Computed values

HfS3 in P2_1/m / r2SCAN+rVV10 / magnetic moment per atom 0.0 μB/atom
NaIn3Cl4 in R3m / r2SCAN+rVV10 / magnetic moment per atom 0.0 μB/atom
Sn4S5 in I4/m / DFT-r2SCAN / magnetic moment per atom 0.0 μB/atom
CaTiSiO5 in C2/c / PBE0 / magnetic moment per atom 0.0 μB/atom
CuGeSbTeSe2 in R3m / DFT-HSE06 / magnetic moment per atom 0.0 μB/atom
chalcopyrite-type CuPN2 / DFT-HSE06 / magnetic moment per atom 0.0 μB/atom
(SOF3)(BF4) in P3m1 / rev-vdW-DF2 / magnetic moment per atom 0.0 μB/atom
PbBeBr4 in I4_1/amd / r2SCAN+rVV10 / magnetic moment per atom 0.0 μB/atom
Ta2B2As in R-3m / vdW-DF3-opt2 / magnetic moment per atom 0.0 μB/atom
Mg3CdS4 in Pm-3m / DFT-HSE06 / magnetic moment per atom 0.0 μB/atom
Co3RuB5 in P-1 / DFT-r2SCAN (remark: the magnetic order is undecided) / magnetic moment per atom 0.0 μB/atom
SrLaTiN3 in P4/nmm / DFT-r2SCAN / magnetic moment per atom 0.0 μB/atom
TiTaO4 in Cmmm / r2SCAN+rVV10 / magnetic moment per atom 0.1 μB/atom
Ir2Pt3P10 in Pc / DFT-r2SCAN / magnetic moment per atom 0.0 μB/atom
CaSn(BO3)2 in R-3 / DFT-r2SCAN / magnetic moment per atom 0.0 μB/atom
CsSnAs in P6_3mc / DFT-r2SCAN / magnetic moment per atom 0.0 μB/atom